DFT results

1. K2MgO10P2W (P1, no. 1): DFT (r2SCAN) nearest neighbours (P–O) 1.50 Å, nearest neighbours (W–O) 1.75 Å, nearest neighbours (Mg–O) 1.99 Å, nearest neighbours (K–O) 2.60 Å
2. Cu6Pd6Sr (Immm, no. 71): DFT (r2SCAN) nearest neighbours (Cu–Cu) 2.48 Å, nearest neighbours (Pd–Cu) 2.56 Å, nearest neighbours (Pd–Pd) 2.64 Å, nearest neighbours (Sr–Pd) 3.02 Å
3. PSSc4Se2 (P2/m, no. 10): DFT (r2SCAN) nearest neighbours (Sc–P) 2.57 Å, nearest neighbours (Sc–S) 2.61 Å, nearest neighbours (Sc–Se) 2.76 Å
4. Co6Ga12La (R-3m, no. 166): DFT (r2SCAN) nearest neighbours (Co–Ga) 2.36 Å, nearest neighbours (La–Ga) 3.23 Å
5. CCeSi2W2 (P4/mmm, no. 123): DFT (r2SCAN) nearest neighbours (W–C) 2.11 Å, nearest neighbours (Si–Si) 2.37 Å, nearest neighbours (Ce–C) 2.69 Å
6. RuSc4Zn (P4/mmm, no. 123): DFT (r2SCAN) nearest neighbours (Sc–Ru) 2.75 Å, nearest neighbours (Sc–Zn) 2.85 Å
7. Pd8AlBi2 (C2/m): DFT (r2SCAN) nearest neighbours (Pd–Al) 2.58 Å, nearest neighbours (Pd–Bi) 2.73 Å
8. FeMoTi2 (P4/mmm, no. 123): DFT (r2SCAN) nearest neighbours (Ti–Fe) 2.64 Å, nearest neighbours (Ti–Mo) 2.71 Å
9. BiBr6CaRb (P312, no. 149): r2SCAN+rVV10 nearest neighbours (Bi–Br) 2.87 Å, nearest neighbours (Ca–Br) 2.89 Å, nearest neighbours (Rb–Br) 3.37 Å
10. Ag3Mg13 (P-6m2, no. 187): DFT (r2SCAN) nearest neighbours (Mg–Ag) 2.97 Å, nearest neighbours (Mg–Mg) 2.99 Å
11. Ru6ScV5 (Cmmm, no. 65): DFT (r2SCAN) nearest neighbours (V–Ru) 2.55 Å, nearest neighbours (Sc–Ru) 2.67 Å
12. S2Tb (P4/nmm, no. 129): DFT (r2SCAN) nearest neighbours (S–S) 2.74 Å, nearest neighbours (Tb–S) 2.84 Å